Computed values

[PBEsol on r2SCAN+rVV10 geometries] O-site co-substituted SrZrO₃ perovskite (1 N + 1 F, 8-f.u. cell), lowest arrangement found, stress-free, space group P1, pseudocubic axes a ≤ b ≤ c (remark: not checked against measurements): mean Born effective charge of O along a = -2.86 e, mean Born effective charge of O along b = -2.88 e, mean Born effective charge of O along c = -2.63 e, mean Born effective charge of N along a = -1.94 e, mean Born effective charge of N along b = -1.95 e, mean Born effective charge of N along c = -5.19 e
[PBEsol on r2SCAN+rVV10 geometries] Sr-site co-substituted SrZrO₃ perovskite (1 La + 1 Li, 8-f.u. cell), lowest arrangement found, stress-free, space group Pm, pseudocubic axes a ≤ b ≤ c (remark: not checked against measurements): mean Born effective charge of O along a = -2.81 e, mean Born effective charge of O along b = -2.78 e, mean Born effective charge of O along c = -2.77 e
[PBEsol on r2SCAN+rVV10 geometries] Zr-site co-substituted SrZrO₃ perovskite (1 Y + 1 Nb, 8-f.u. cell), lowest arrangement found, stress-free, space group P-1, pseudocubic axes a ≤ b ≤ c (remark: not checked against measurements): mean Born effective charge of O along a = -2.79 e, mean Born effective charge of O along b = -2.80 e, mean Born effective charge of O along c = -2.80 e
[PBEsol on r2SCAN+rVV10 geometries] Ruddlesden-Popper phase Ca₅Zr₄O₁₃, stress-free, space group Cmc21, the ideal Ruddlesden-Popper cell's axes a ≤ b (remark: not checked against measurements): mean Born effective charge of O along a = -2.71 e, mean Born effective charge of O along b = -2.70 e, mean Born effective charge of O along c = -2.61 e